{"formula": "Y2MgGa2", "sg": "P4/mbm", "xc": "r²SCAN", "reflection dip wavelength λ_dip [nm]": 680, "reflectivity at the bottom of the spectral dip [%]": 42}
{"formula": "LiLa2Pt4Ge3", "sg": "P-4m2", "xc": "r²SCAN", "imaginary dielectric function ε2 (interband only) at 0.5 eV": 58, "imaginary dielectric function ε2 (interband only) at 0.75 eV": 52, "imaginary dielectric function ε2 (interband only) at 1 eV": 26, "imaginary dielectric function ε2 (interband only) at 1.25 eV": 21, "imaginary dielectric function ε2 (interband only) at 1.5 eV": 19, "imaginary dielectric function ε2 (interband only) at 2 eV": 12}
{"formula": "Rb3Y3SnS8", "sg": "R-3m", "xc": "r²SCAN+rVV10", "4p orbital population per Rb atom (occupied states)": 6.0, "DOS-weighted average of E − E_VBM over occupied Rb 4p states [eV]": -10.04, "4d orbital population per Y atom (occupied states)": 1.7, "5s orbital population per Sn atom (occupied states)": 1.2, "DOS-weighted average of E − E_VBM over occupied Sn 5s states [eV]": -7.19, "5p orbital population per Sn atom (occupied states)": 1.9}
{"formula": "ScRuSn", "sg": "Cmcm", "xc": "r²SCAN", "average QTAIM atomic volume of Sc [Å³]": 11.9, "average QTAIM atomic volume of Ru [Å³]": 20.1, "average QTAIM atomic volume of Sn [Å³]": 25.4}
{"formula": "Cs2PbBr3Cl", "sg": "Immm", "xc": "r²SCAN+rVV10", "average volume per atom [Å³/atom]": 42.0}
{"formula": "CsTl2NbSe4", "sg": "I222", "xc": "r²SCAN+rVV10 shifted to the HSE06 gap", "refractive index along the a axis at 589 nm": 3.43, "refractive index n along [010] at λ = 589 nm": 3.29, "index of refraction for c-polarized light (589 nm)": 2.57}
{"formula": "palladium(II) selenite", "sg": "P2_1/m", "xc": "r²SCAN+rVV10", "in-plane conduction-band effective mass [m_e]": 2.2, "electron effective mass for density of states calculations [m_e]": 5.0, "effective conduction band density of states (300 K) [cm^-3]": 2.8e+20, "ΔE to next CB [eV]": 0.00, "effective mass (holes) [m_e]": 2.2, "in-plane hole effective mass [m_e]": 1.7}
{"formula": "Sc2HfIr9", "sg": "P4/mmm", "xc": "r²SCAN", "CIELAB lightness": 83, "a*": -4, "CIELAB b*": 13, "chroma C*": 14}
{"formula": "TlScPuBr6", "sg": "P-31c", "xc": "r²SCAN+U", "EFG tensor eigenvalue Vzz for Br [×10²¹ V/m²]": -10.8, "Br-site field-gradient asymmetry parameter": 0.87, "magnitude of the Br quadrupole coupling constant [MHz]": 80.8, "highest Br NQR frequency [MHz]": 45.2}
{"formula": "CaNbSbO6", "sg": "P-31c", "xc": "r²SCAN", "valence-band separation Ev1 − Ev2 [eV]": 0.00}
{"formula": "serrabrancaite (MnPO4·H2O)", "xc": "r²SCAN+U", "hole eff. mass (8° from [101]) [m_e]": 3.7, "effective hole mass parallel to b [m_e]": 4.3, "hole eff. mass (13° from [10−1]) [m_e]": 13}
{"formula": "Cr2Mn5N2", "sg": "C2/m", "xc": "r²SCAN", "ρλ figure of merit along the worst transport axis [×10⁻¹⁶ Ω m²]": 42.5}
{"formula": "MnCo3C", "sg": "Pm-3m", "xc": "r²SCAN", "average QTAIM atomic volume of Mn [Å³]": 11.4, "average QTAIM atomic volume of Co [Å³]": 11.1, "average QTAIM atomic volume of C [Å³]": 8.1}
{"formula": "ordered Mg2.5Zn0.5In4", "sg": "I-4", "xc": "r²SCAN", "reflectance at 450 nm [%]": 85, "reflectance at 550 nm [%]": 83, "reflectance at 633 nm [%]": 83, "reflectance at 650 nm [%]": 83}
{"formula": "FeRuS2", "sg": "P-4m2", "xc": "r²SCAN+rVV10", "magnetic moment per atom [μ_B/atom]": 0.00}
{"formula": "ZnO2", "sg": "Pa-3", "xc": "r²SCAN + spin-orbit coupling", "energy separation of the spin-split valence bands [meV]": 0.00, "coefficient α of the SOC-induced valence-band spin splitting [eV Å]": 0.00, "conduction band spin-splitting energy [meV]": 0.00, "linear spin-splitting coefficient of the conduction band [eV Å]": 0.00}
{"formula": "Gd3Ni7B2", "sg": "P6_3/mmc", "xc": "r²SCAN", "electronic density of states at the Fermi level N(EF) [per eV per atom]": 0.42}
{"formula": "Y2Cu3Ga", "sg": "Imm2", "xc": "r²SCAN", "real part of the dielectric function at 633 nm": -9.5, "dielectric loss factor ε″ at 633 nm wavelength": 10}
{"formula": "LiY2OsO6", "sg": "P21/c", "xc": "r²SCAN", "average volume per atom [Å³/atom]": 11.4}
{"formula": "CaY3Co", "sg": "Pm-3m", "xc": "r²SCAN", "reflection dip wavelength λ_dip [nm]": 530, "reflectivity at the bottom of the spectral dip [%]": 50}
{"formula": "KNaTl2O2", "sg": "Cm", "xc": "r²SCAN + spin-orbit coupling", "r2SCAN gap with SOC [eV]": 1.34}
{"formula": "MgPdAl2", "sg": "Cmcm", "xc": "r²SCAN", "imaginary dielectric function ε2 (interband only) at 0.5 eV": 82, "imaginary dielectric function ε2 (interband only) at 0.75 eV": 52, "imaginary dielectric function ε2 (interband only) at 1 eV": 32, "imaginary dielectric function ε2 (interband only) at 1.25 eV": 23, "imaginary dielectric function ε2 (interband only) at 1.5 eV": 17, "imaginary dielectric function ε2 (interband only) at 2 eV": 11}
{"formula": "Sr5Ag3", "sg": "I4/mcm", "xc": "r²SCAN", "ρλ figure of merit along the worst transport axis [×10⁻¹⁶ Ω m²]": 36.6}
{"formula": "C8H12MnN2O4S", "sg": "Pmc2_1", "xc": "HSE", "theoretical minimum direct energy gap [eV]": 4.65}